Simulation summary

compound & system & functional & average Hf-C bond distance [Å] & minimum intermolecular C–H distance [Å] & shortest intermolecular H···H distance [Å] & shortest intermolecular C···C distance [Å] \\
\hline
solid Hf(C7H7)(C5H4Me) (C7H7 has SMILES C1=CC=C[CH-]C=C1) & molecular crystal, space group P21/c, 4 formula units per primitive cell, hypothetical packing copied from the Zr analogue & rev-vdW-DF2 & 2.373 & 2.56 & 2.17 & 3.49 \\